DFT results

* Nb2 Pt1 in I4/mcm: DFT-r2SCAN electronic DOS in a window of about ±0.2 eV centered on the Fermi energy 0.857 states/eV per atom
* Ag1 Lu1 Si1 in P-62m, +3.38% shear strain between [1-100] and [11-20]: revTPSS electronic DOS in a window of about ±0.2 eV centered on the Fermi energy 0.152 states/eV per atom
* cubic Laves phase LaAl2 in Fd-3m: DFT (LDA) electronic DOS in a window of about ±0.2 eV centered on the Fermi energy 0.638 states/eV per atom, GH 46.68 GPa, polycrystalline Young's modulus (Hill) 115.9 GPa, elastic constant C11 148.8 GPa, elastic constant C12 37.80 GPa, elastic constant C44 41.58 GPa; vs observed: C11 144 GPa
* ZrNbMn4 in F-43m, spins parallel: DFT-r2SCAN electronic DOS in a window of about ±0.2 eV centered on the Fermi energy 0.561 states/eV per atom, spin polarization P close to the Fermi level 41.63 %, maximum site-projected spin moment 1.994 Bohr magnetons
* Ag7 Cu1 in Fm-3m: SG4 electronic DOS in a window of about ±0.2 eV centered on the Fermi energy 0.287 states/eV per atom, GH 42.67 GPa, polycrystalline Young's modulus (Hill) 114.5 GPa, elastic constant C11 151.0 GPa, elastic constant C12 105.5 GPa, elastic constant C44 64.91 GPa
* N2 Ti1 V1 in R-3m, -2.25% biaxial strain in the (0001) plane, other dimensions held: DFT-r2SCAN electronic DOS in a window of about ±0.2 eV centered on the Fermi energy 0.548 states/eV per atom, energy relative to the unstrained structure 22.68 meV atom⁻¹, average in-plane stress (σxx + σyy)/2 (tensile > 0) -18.11 GPa
* Si3 Te4 in R-3m: vdW-DF-cx electronic DOS in a window of about ±0.2 eV centered on the Fermi energy 0.413 states/eV per atom
* Fe1 Ti2 in I4/mmm, +1.5% biaxial strain in the (110) plane, other dimensions held: WC electronic DOS in a window of about ±0.2 eV centered on the Fermi energy 1.294 states/eV per atom, avg. Fermi velocity vF 2.270 10⁵ m/s
* gamma′-TiCo3, +3% biaxial strain in the (110) plane, other dimensions held: LDA+SOC electronic DOS in a window of about ±0.2 eV centered on the Fermi energy 1.519 states/eV per atom, maximum site-projected spin moment 0.943 Bohr magnetons, highest atom-resolved orbital moment mL in absolute value 0.056 Bohr magnetons
* Au2 Mg4 Pd1 in R-3m: DFT-r2SCAN electronic DOS in a window of about ±0.2 eV centered on the Fermi energy 0.304 states/eV per atom
* Nb1 Pb6 V2 in C222: revTPSS electronic DOS in a window of about ±0.2 eV centered on the Fermi energy 0.745 states/eV per atom, spin polarization P close to the Fermi level 6.30 %, maximum site-projected spin moment 2.271 Bohr magnetons
* Se4 Ti5 in I4/m: DFT-r2SCAN electronic DOS in a window of about ±0.2 eV centered on the Fermi energy 0.719 states/eV per atom, GH 44.96 GPa, polycrystalline Young's modulus (Hill) 115.7 GPa, elastic constant C11 131.6 GPa, elastic constant C12 88.93 GPa, elastic constant C13 50.46 GPa
* HfTa3C3Si in R3m: DFT-HSE06 electronic DOS in a window of about ±0.2 eV centered on the Fermi energy 0.389 states/eV per atom
* La1 Pb2 Pt1 Si1 in I4mm: rev-vdW-DF2 electronic DOS in a window of about ±0.2 eV centered on the Fermi energy 0.389 states/eV per atom, GH 15.03 GPa, polycrystalline Young's modulus (Hill) 41.99 GPa, elastic constant C11 83.91 GPa, elastic constant C12 60.23 GPa, elastic constant C13 59.27 GPa
* Co4 Ga5 Rh1 in P4/mmm, -0.5% uniaxial strain along [001]: BEEF-vdW electronic DOS in a window of about ±0.2 eV centered on the Fermi energy 0.464 states/eV per atom, spin polarization P close to the Fermi level 30.25 %, maximum site-projected spin moment 0.285 Bohr magnetons
* Mg1 N1 Sc2 in P6_3/mmc, -1.5% biaxial strain in the (0001) plane: vdW-DF electronic DOS in a window of about ±0.2 eV centered on the Fermi energy 1.022 states/eV per atom
* Co1 Ni1 Sc6 in Pmmm, +1.2% uniaxial strain along [010]: DFT-PBEsol electronic DOS in a window of about ±0.2 eV centered on the Fermi energy 1.468 states/eV per atom, spin polarization P close to the Fermi level 0.86 %, maximum site-projected spin moment 0.169 Bohr magnetons, energy relative to the unstrained structure 0.675 meV atom⁻¹, uniaxial tensile stress (negative in compression) 1.024 GPa
* MnRu2PdCo2 in P4mm: r2SCAN+rVV10 (remark: not the ground state; doubtful: it relaxed to a cell whose proportions differ from the given one's by over 8%) electronic DOS in a window of about ±0.2 eV centered on the Fermi energy 0.675 states/eV per atom, spin polarization P close to the Fermi level -0.93 %, maximum site-projected spin moment 3.888 Bohr magnetons, orbital magnetic moment of the most magnetic element 0.012 Bohr magnetons
* Nb1 Pt1 S3 Se1 in P3m1: rVV10 electronic DOS in a window of about ±0.2 eV centered on the Fermi energy 0.428 states/eV per atom, GH 29.18 GPa, polycrystalline Young's modulus (Hill) 72.81 GPa, elastic constant C11 151.1 GPa, elastic constant C12 42.29 GPa, elastic constant C13 22.46 GPa
* Nb1 Te1 in P6_3/mmc, +2% biaxial strain in the (11-20) plane: DFT-r2SCAN electronic DOS in a window of about ±0.2 eV centered on the Fermi energy 0.516 states/eV per atom, avg. Fermi velocity vF 3.586 10⁵ m/s, energy relative to the unstrained structure 10.44 meV atom⁻¹, average in-plane stress (σxx + σyy)/2 (tensile > 0) 3.339 GPa
* Au1 Ga1 Ni1 Pd1 in Pmmm: DFT (LDA) electronic DOS in a window of about ±0.2 eV centered on the Fermi energy 0.350 states/eV per atom, avg. Fermi velocity vF 2.499 10⁵ m/s
* Al4 Hf2 Zr1 in I4/mmm, on the lattice of ZrTa2Al4: DFT-r2SCAN electronic DOS in a window of about ±0.2 eV centered on the Fermi energy 0.541 states/eV per atom
* Hf3 S4 Se1 Te1 in P3m1, -0.8% biaxial strain in the (0001) plane: r2SCAN+D3(BJ) electronic DOS in a window of about ±0.2 eV centered on the Fermi energy 0.178 states/eV per atom, energy relative to the unstrained structure 1.340 meV atom⁻¹, average in-plane stress (σxx + σyy)/2 (tensile > 0) -1.082 GPa
* Au2 Ba2 Zn1 in C2/m, +1.6% biaxial strain in the (001) plane: HSE03 electronic DOS in a window of about ±0.2 eV centered on the Fermi energy 0.610 states/eV per atom